| compound | symmetry | system | method | electron affinity χ [eV] |
|---|---|---|---|---|
| Cu2MoO4(111) slab | Fddd, orthorhombic | terminated by a half-occupied layer of Cu, with CuO3 beneath, from the bulk band edges | r²SCAN | 3.8 |
| K4Mo2O6S2·3H2O(10-1) slab | C2/c, monoclinic | terminated by a half-occupied layer of O, with a half-occupied layer of H, a half-occupied layer of O, O, H, a half-occupied layer of H, MoO, H, a half-occupied layer of O and K beneath, from the bulk band edges | HSE06 | 3.5 |
| α-TeO2(001) slab | P4_12_12, tetragonal | O-terminated, with Te beneath, from the bulk band edges | HSE06 | 2.5 |
| Ca2ZrTiN4 | P2/m | (111) surface, ending in 2 N over Ca2ZrTi, from the bulk band edges | HSE06 | 2.6 |
| Cs2NaAl3F12(01-12) slab | R-3m, rhombohedral | terminated by a half-occupied layer of F, with Cs beneath, from the bulk band edges | r²SCAN | 0.6 |
| perovskite BaZrS3(001) slab | Pnma, orthorhombic | terminated by 2 S, with S beneath, from the bulk band edges | r²SCAN+rVV10 | 5.0 |
| Ba3SrRu2O9(010) slab | C2/c, monoclinic | terminated by a half-occupied layer of Ba2Sr2, with O beneath, from the bulk band edges | r²SCAN | 1.5 |
| Ba3SiO(011) slab | Imma, orthorhombic | terminated by a half-occupied layer of Ba, with O beneath, from the bulk band edges | r²SCAN+rVV10 | 1.9 |
| elpasolite Rb2KBiF6(100) slab | - | terminated by a half-occupied layer of Rb, with F beneath, from the bulk band edges | r²SCAN | -0.1 |
| Cd2GeSiP4 | I-4 | (001) surface, ending in half a plane of CdGe over 2 P, from the bulk band edges | r²SCAN | 3.2 |
| BaC4O4(310) slab | I4/mcm, tetragonal | terminated by O (out of CO2), with a half-occupied layer of Ba, CO (out of CO2) and C beneath, from the bulk band edges | r²SCAN | 2.1 |
| spinel MgSc2Se4(111) slab | - | terminated by a half-occupied layer of Sc, with Mg beneath, from the bulk band edges | r²SCAN | 3.9 |
| BaCuScTe3 | Cmcm | (001) surface, ending in half a plane of BaCuTe over Te, from the bulk band edges | HSE06 | 3.6 |
| K2SrCu(NO2)6(100) slab | Fmmm, orthorhombic | terminated by 2 O, with SrCuN4O4 beneath, from the bulk band edges | HSE06 | 3.8 |
| LiSr2Al(CN2)4(001) slab | C2/c, monoclinic | terminated by a half-occupied layer of N, with C beneath, from the bulk band edges | r²SCAN | 1.7 |
| scheelite-type ScVO4(001) slab | - | terminated by 2 O, with ScV beneath, from the bulk band edges | r²SCAN | 5.3 |